Simulation summary

* reaction Si3H8* → SiH3SiH2* + SiH3* on Co/Si-terminated CoSi(100) precovered with 1.9 (EtCp) per nm², in-plane cell area 1.56 nm²: harmonic transition-state theory on optB88-vdW//rev-vdW-DF2 (remark: the same calculation in rev-vdW-DF2 missed its lab check on clean surfaces' barriers) 300 °C reverse rate constant per site at unit coverages, log10(k/s⁻¹) 1.3, log10 of the probability of reaction per impinging gas molecule at 300 °C, provided the layer does not block it 0.0
* N2O* → N2* + O* on Ir(111) precovered with 7.8 CO/nm², in-plane cell area 1.03 nm²: harmonic transition-state theory on RPBE//rev-vdW-DF2 300 °C reverse rate constant per site at unit coverages, log10(k/s⁻¹) -5.6, log10 of the probability of reaction per impinging gas molecule at 300 °C, provided the layer does not block it -13.8
* SiBrI3* → SiI3* + Br* on the Si-terminated (10-11) surface of hexagonal MoSi2: harmonic transition-state theory on RPBE//rev-vdW-DF2 (remark: the surface itself rearranges; an adsorbate has partly split) 300 °C reverse rate constant per site at unit coverages, log10(k/s⁻¹) -0.8
* HCOOH* → HCOO* + H* on Mo(110) precovered with 10.7 CO/nm², in-plane cell area 1.12 nm²: harmonic transition-state theory on RPBE//rev-vdW-DF2 300 °C reverse rate constant per site at unit coverages, log10(k/s⁻¹) 0.6